yttrium-doped wurtzite Al0.75Sc0.25N (8.33% of cation sites), (0001) film, equibiaxial strain -3%, one SQS realization (Al32Sc12Y4N48), lowest unconstrained path found for polarization switching in 48 f.u. by HSE06 on r²SCAN+rVV10 geometries (remark: not checked against measurements) → barrier height for polarization switching 65.4 meV per formula unit
polar orthorhombic (Pca21) ZrO2 with Y on 3.12% of the cation sites and F on 1.56% of the anion sites, stress-free, one quasi-random Zr31YO63F cell, uniform polarization reversal with oxygen crossing the cation planes, through Pbcm by DFT-PBEsol (remark: not checked against measurements) → barrier height for polarization switching 133.5 meV per formula unit, E_reversed − E_initial (dopants fixed in place) -0.1 meV per formula unit, switched charge density along c divided by two (P_s) 65.4 μC cm⁻²
polar orthorhombic (Pca21) HfO2 with Dy on 12.5% of the cation sites and compensating vacancies on 3.12% of the O sites, stress-free, one quasi-random Hf28Dy4O62 cell, lowest unconstrained path found for polarization reversal in 32 formula units by r²SCAN+rVV10 (remark: not checked against measurements) → barrier height for polarization switching 37.7 meV per formula unit
polar orthorhombic (Pca21) HfO2 with La on 12.5% of the cation sites and Mo on 6.25% of the cation sites, cell relaxed to zero stress, single Hf26La4Mo2O64 SQS, lowest-energy polarization inversion path found with no imposed uniformity, 32 f.u. by HSE06 on r²SCAN+rVV10 geometries (remark: not checked against measurements; the path passes a structure below both polar states) → barrier height for polarization switching 14.1 meV per formula unit
wurtzite-type Zn0.67Mg0.33O containing Ge at 2.08% of cation sites and charge-balancing cation vacancies at 2.08% of cation sites, cell relaxed to zero stress, single Zn30Mg16GeO48 SQS, lowest-energy polarization inversion path found with no imposed uniformity, 48 f.u. by DFT (LDA) (remark: not checked against measurements) → barrier height for polarization switching 35.2 meV per formula unit
gadolinium-doped wurtzite Al0.67Sc0.33N (12.5% of cation sites), zero stress, single Al26Sc16Gd6N48 SQS, homogeneous polarization switching via the nonpolar h-BN-like phase by r²SCAN+rVV10 (remark: not checked against measurements) → barrier height for polarization switching 112.7 meV per formula unit, E_reversed − E_initial (dopants fixed in place) 11.2 meV per formula unit
polar o-HfO2 with 3.12% of the cations replaced by Sr and 1.56% of the O sites left vacant as compensation, (111) film, +2% biaxial strain, Hf31SrO63 SQS cell, homogeneous polarization switching via Pbcm with O crossing the cation planes by HSE06 on r²SCAN+rVV10 geometries (remark: not checked against measurements) → barrier height for polarization switching 192.6 meV per formula unit
polar o-HfO2 with 12.5% of the cations replaced by Fe and 3.12% of the O sites left vacant as compensation, zero stress, single Hf28Fe4O62 SQS cell, homogeneous polarization switching with polar and spacer layers interchanged by r²SCAN+rVV10 (remark: not checked against measurements; the band's highest image may be no saddle; an electronic state is unsure; another path to the same state is lower) → barrier height for polarization switching 118.0 meV per formula unit
polar o-ZrO2 co-doped with cation-site Sc (3.12%) and anion-site F (1.56%), stress-free, single Zr31ScO63F special quasirandom structure, collective polarization reversal through the Pbcm intermediate with oxygen crossing the cation planes by DFT (LDA) (remark: not checked against measurements) → barrier height for polarization switching 128.4 meV per formula unit, E_reversed − E_initial (dopants fixed in place) 0.0 meV per formula unit, switched charge density along c divided by two (P_s) 65.3 μC cm⁻²
polar o-HfO2 co-doped with cation-site V (12.5%) and anion-site N (6.25%), cell relaxed to zero stress, single Hf28V4O60N4 SQS, lowest-energy polarization inversion path found with no imposed uniformity, 32 f.u. by DFT-PBEsol (remark: not checked against measurements) → barrier height for polarization switching 54.2 meV per formula unit
wurtzite Al0.75Sc0.25N with B on 8.33% of the cation sites, (0001) film at +2% biaxial strain, one quasi-random Al32Sc12B4N48 cell, lowest unconstrained path found for polarization reversal in 48 formula units by DFT-PBEsol (remark: not checked against measurements) → barrier height for polarization switching 44.0 meV per formula unit
wurtzite AlN co-doped with Ca (8.33% of cation sites) and Si (8.33% of cation sites), (0001) film, equibiaxial strain +1%, one SQS realization (Al40Ca4Si4N48), lowest unconstrained path found for polarization switching in 48 f.u. by DFT (LDA) (remark: not checked against measurements) → barrier height for polarization switching 76.3 meV per formula unit
polar o-HfO2 with 9.38% of the cations replaced by Mn and 4.69% of the O sites left vacant as compensation, cell relaxed to zero stress, single Hf29Mn3O61 SQS, lowest-energy polarization inversion path found with no imposed uniformity, 32 f.u. by DFT-r2SCAN (remark: not checked against measurements; the polar phase is strongly distorted) → barrier height for polarization switching 51.2 meV per formula unit
polar orthorhombic (Pca21) ZrO2 with Sr on 3.12% of the cation sites and compensating vacancies on 1.56% of the O sites, (111) film at +2% biaxial strain, one quasi-random Zr31SrO63 cell, uniform polarization reversal with oxygen crossing the cation planes, through Pbcm by DFT (LDA) (remark: not checked against measurements) → barrier height for polarization switching 141.8 meV per formula unit, E_reversed − E_initial (dopants fixed in place) -0.2 meV per formula unit, switched charge density along c divided by two (P_s) 68.2 μC cm⁻²
wurtzite AlN co-doped with Zn (12.5% of cation sites) and Zr (12.5% of cation sites), cell relaxed to zero stress, single Al36Zn6Zr6N48 SQS, lowest-energy polarization inversion path found with no imposed uniformity, 48 f.u. by DFT-r2SCAN (remark: not checked against measurements) → barrier height for polarization switching 70.5 meV per formula unit
polar orthorhombic (Pca21) ZrO2 with Y on 3.12% of the cation sites and Ta on 3.12% of the cation sites, stress-free, one quasi-random Zr30YTaO64 cell, lowest unconstrained path found for polarization reversal in 32 formula units by DFT-r2SCAN (remark: not checked against measurements) → barrier height for polarization switching 33.4 meV per formula unit
lutetium-doped wurtzite AlN (33.3% of cation sites), cell relaxed to zero stress, single Al32Lu16N48 SQS, lowest-energy polarization inversion path found with no imposed uniformity, 48 f.u. by HSE06 on r²SCAN+rVV10 geometries (remark: not checked against measurements) → barrier height for polarization switching 43.4 meV per formula unit
Gd–Ce co-doped polar o-phase HfO2 (Pca2_1) with Gd on 6.25% and Ce on 3.12% of cation sites, compensated by vacancies on 1.56% of O sites, zero stress, single Hf29Gd2CeO63 SQS cell, homogeneous polarization switching with polar and spacer layers interchanged by DFT-r2SCAN (remark: not checked against measurements; another path to the same state is lower) → barrier height for polarization switching 64.4 meV per formula unit
boron-doped wurtzite AlN (8.33% of cation sites), (0001) film, equibiaxial strain -3%, one SQS realization (Al44B4N48), lowest unconstrained path found for polarization switching in 48 f.u. by DFT-PBEsol (remark: not checked against measurements) → barrier height for polarization switching 94.1 meV per formula unit
polar orthorhombic (Pca21) HfO2, (001) film at -2% biaxial strain, lowest unconstrained path found for polarization reversal in 32 formula units by HSE06 on r²SCAN+rVV10 geometries (remark: not checked against measurements) → barrier height for polarization switching 36.1 meV per formula unit
La-doped polar orthorhombic ZrO2 (Pca2₁) with La on 6.25% of cation sites, compensating vacancies on 1.56% of O sites, and the dopants filling adjacent cation planes normal to b in turn, stress-free Zr30La2O63 supercell, uniform ferroelectric switching through the tetragonal phase by HSE06 on r²SCAN+rVV10 geometries (remark: not checked against measurements) → barrier height for polarization switching 37.9 meV per formula unit
polar orthorhombic (Pca21) ZrO2 with Te on 3.12% of the cation sites, stress-free, one quasi-random Zr31TeO64 cell, lowest unconstrained path found for polarization reversal in 32 formula units by DFT-r2SCAN (remark: not checked against measurements) → barrier height for polarization switching 45.4 meV per formula unit
wurtzite AlN co-doped with Mg (8.33% of cation sites) and Ti (8.33% of cation sites), cell relaxed to zero stress, single Al40Mg4Ti4N48 SQS, lowest-energy polarization inversion path found with no imposed uniformity, 48 f.u. by DFT (LDA) (remark: not checked against measurements) → barrier height for polarization switching 79.6 meV per formula unit
polar orthorhombic (Pca21) Hf0.25Zr0.75O2 with uncompensated vacancies on 3.12% of the O sites, stress-free, one quasi-random Zr24Hf8O62 cell, lowest unconstrained path found for polarization reversal in 32 formula units by DFT-PBEsol (remark: not checked against measurements; its saddle is one of uniform reversal; a path that begins at a vacancy wasn't tried) → barrier height for polarization switching 49.7 meV per formula unit